Computed values

1. CrAs (Pnma): r2SCAN+D3 bulk modulus K 108 GPa
2. m-O₂Zr: DFT-HSE06 E_f -3.60 eV atom⁻¹ [measured: formation enthalpy -1100.6 kJ/mol (baddeleyite)]